Computed values

compound & space group & system & functional & remark & relaxation energy in charge state +1, from the equilibrium geometry of charge state 0 [eV] & Huang–Rhys factor S for relaxation in charge state +1 from the geometry of charge state 0 & accepting-mode phonon energy ħΩ for charge state +1, along the +1/0 configuration coordinate [meV] & relaxation energy in charge state 0, from the equilibrium geometry of charge state +1 [eV] & Huang–Rhys factor S for relaxation in charge state 0 from the geometry of charge state +1 & accepting-mode phonon energy ħΩ for charge state 0, along the +1/0 configuration coordinate [meV] \\
\hline
monoclinic HfO2 & P21/c & interstitial Ru, net spin 1 μB at charge +1 and 0 μB at charge 0 & DFT-r2SCAN & such values missed their lab check & 0.90 & 30 & 23 & 0.88 & 28 & 24 \\